Computed values

amorphous HfSiO4 network, reaction Hf-O + NH3 → Hf-NH2 + H-O of one molecule with one Hf-O bond, at one 2.07 Å bond picked as typical, with the attacked Hf bonded to 6 O, and the leaving O to 1 Si and 2 Hf at angles of 100° and 141° to the bond, before the molecule comes
functional: r2SCAN+rVV10
remark: a learned potential made the glass
Bader charge of the attacked Hf: 2.69 e
Bader charge of the leaving O: -1.43 e

amorphous HfO2 network, reaction Hf-O + H2O → Hf-OH + H-O of one molecule with one Hf-O bond, at one 1.92 Å bond picked for a low transition state and for a low product, with the attacked Hf bonded to 7 O, and the leaving O to 2 Hf at an angle of 113° to the bond, in the product
functional: r2SCAN+rVV10
remark: a learned potential made the glass; other bonds change too; the attacked bond doesn't fully break
Bader charge of the attacked Hf: 2.66 e
Bader charge of the leaving O: -1.31 e
Bader charge of the molecule's O: -1.33 e
Bader charge of the transferred H: 0.66 e